PBE run on ScH3 (Fm-3m) finished: density = 2.96 g/cm3, energy relative to the most stable decomposition products = 93 meV/atom, energy of cohesion = 3.16 eV per atom, electronic density of states at the Fermi level N(EF) = 0.21 per eV per atom
r2SCAN run on LiBi2OsO6 (R3) finished: density = 9.27 g/cm3, energy relative to the most stable decomposition products = 27 meV/atom, energy of cohesion = 4.51 eV per atom
r2SCAN+D4 run on P2IBrCl6 (Cm) finished: density = 2.39 g/cm3, energy relative to the most stable decomposition products = 78 meV/atom
r2SCAN run on NaAgO2 (Cmme) finished: density = 5.03 g/cm3
r2SCAN run on LiCu2Al (Fm-3m) finished: density = 5.39 g/cm3, energy relative to the most stable decomposition products = -12 meV/atom, energy of cohesion = 3.45 eV per atom, electronic density of states at the Fermi level N(EF) = 0.27 per eV per atom
r2SCAN run on C-type Lu2Si2O7 finished: density = 6.24 g/cm3, energy relative to the most stable decomposition products = -28 meV/atom, energy of cohesion = 6.93 eV per atom; vs experimental value: density = 6.23 g/cm³ (thortveitite type, monoclinic)
PBE run on BaCoF4 (Cmc21) finished: density = 4.85 g/cm3, energy relative to the most stable decomposition products = -4 meV/atom, energy of cohesion = 4.73 eV per atom; vs experimental value: density = 4.98 g/cm³ (single crystal)
r2SCAN run on Li4TiTcO6 (C2) finished: density = 4.15 g/cm3, energy relative to the most stable decomposition products = 13 meV/atom, energy of cohesion = 5.28 eV per atom
r2SCAN run on wurtzite LiBr finished: density = 2.88 g/cm3, energy of cohesion = 3.20 eV per atom; vs experimental value: LiBr (NaCl type, Fm-3m): cohesive energy = 3.23 eV per atom; LiBr (rock-salt, Fm-3m): density = 3.46 g/cm³
r2SCAN run on Ba2BC2N2(CN) (Cm) finished: density = 3.59 g/cm3, energy relative to the most stable decomposition products = 359 meV/atom
r2SCAN+rVV10 run on PbSO4 (Cmcm) finished: density = 5.63 g/cm3, energy relative to the most stable decomposition products = 28 meV/atom, energy of cohesion = 4.54 eV per atom; vs experimental value: PbSO4 (Pnma): cohesive energy = 2390.4 kJ/mol (standard enthalpy of atomisation at 298 K); PbSO4 (anglesite, Pnma): density = 6.324 g/cm³ (298 K, X-ray cell volume)
r2SCAN+U run on FeInF6 (R-3) finished: density = 4.36 g/cm3, energy relative to the most stable decomposition products = 7 meV/atom